DFT results

F at a vacancy trap on the Al sublattice of PtAl2 (platinum dialuminide) (Fm-3m) was studied in r2SCAN meta-GGA (remark: not checked against measurements; the lowest interstitial has a host atom off its site, which may take a high barrier to reach; in the undisturbed crystal it would dissolve less, bind to vacancies more strongly and perhaps move faster), where its log10 of the vacancies per host atom needed to trap half of the F (100 °C) equals -5.3, its log10 of the vacancies per host atom needed to trap half of the F (400 °C) equals -3.0 and its log10 of the vacancies per host atom needed to trap half of the F (800 °C) equals -1.9.